{"compound": "tetragonal Rb2NbO3F", "space_group": "I4mm", "method": "r2SCAN meta-GGA", "computed E_gap [eV]": 2.04}
{"compound": "tetragonal Ag2AuIn", "space_group": "P4/mmm", "method": "r2SCAN meta-GGA", "computed E_gap [eV]": 0.00}
{"compound": "orthorhombic TaRh3Co3Al", "space_group": "Amm2", "system": "strained +2.25% in shear between [001] and [010]", "method": "r2SCAN meta-GGA", "computed E_gap [eV]": 0.00}
{"compound": "CsSbTe2", "space_group": "R3m", "system": "+2.4% shear strain between [0001] and [11-20]", "method": "DD-RSH-CAM", "computed E_gap [eV]": 1.06}
{"compound": "monoclinic Ga5AlP2Sb4", "space_group": "C2", "method": "PBEsol0", "computed E_gap [eV]": 1.77}
{"compound": "rhombohedral ZrNb3Mo3Al", "space_group": "R3", "method": "HSE06 hybrid DFT", "computed E_gap [eV]": 0.00}
{"compound": "tetragonal Na2CuPS4", "space_group": "I-42m", "method": "SOGGA11", "computed E_gap [eV]": 1.34}
{"compound": "NiAgPt", "space_group": "Imma", "system": "at 4.5 GPa", "method": "DFT-LDA", "computed E_gap [eV]": 0.00}
{"compound": "tetragonal Ir3Pt4Cu", "space_group": "P4/mmm", "method": "LDA+SOC", "computed E_gap [eV]": 0.00}
{"compound": "cubic CsSrH3", "space_group": "Pm-3m", "method": "DFT (PBEsol)", "computed E_gap [eV]": 2.52}
{"compound": "orthorhombic Os2Au5Si", "space_group": "Pbam", "system": "same cell size and shape as Fe2Au5Si", "method": "HISS", "computed E_gap [eV]": 0.00}
{"compound": "orthorhombic Cu4Zn2SiGeS8", "space_group": "Amm2", "method": "HSE06 hybrid DFT", "computed E_gap [eV]": 1.95}